{"formula": "monoclinic BaSrBiTaO6", "sg": "Cm", "xc": "PBEsol", "remark": "doubtful: the cell and its end members may not have kept one structure", "energy of mixing from Ba2BiTaO6 and Sr2BiTaO6 in the C2/m structure [meV/atom]": 4.301}